Computed values

TASK gives an O vacancy near the interface of amorphous Al2O3 on amorphous In3GaZn2O8 (5.2 Å into the amorphous Al2O3 from interface 1) (remark: one site in one model; one charge is only metastable; the defect moves or rebonds away from this site; a lower state of another sort isn't counted; a lower structure may be missing; the same calculation in HSE06 missed its lab check) a +2/+1 trap level above the valence band edge of amorphous In$_{3}$GaZn$_{2}$O$_{8}$ of 3.42 eV and a +2/0 trap level above the valence band edge of amorphous In$_{3}$GaZn$_{2}$O$_{8}$ of 3.01 eV.
DFT-HSE06 gives Zn replacing Hf near the interface of an amorphous HfO$_{2}$ layer on amorphous In$_{3}$GaZn$_{2}$O$_{8}$ (1.7 Å into the amorphous HfO2 from interface 2, at a site bonded to 6 O) (remark: one site in one model; a metastable level; involves a charge at which the stack's own anions bond to each other; not converged with the cell's size; this method missed its lab check) a +2/+1 trap level above the valence band edge of amorphous In$_{3}$GaZn$_{2}$O$_{8}$ of 1.79 eV, a CTL (+2/+1) depth below the a-In$_{3}$GaZn$_{2}$O$_{8}$ CBM of 0.47 eV, a +2/+1 trap level above the valence band edge of amorphous HfO$_{2}$ of 1.74 eV and a CTL (+2/+1) depth below the a-HfO$_{2}$ CBM of 3.81 eV.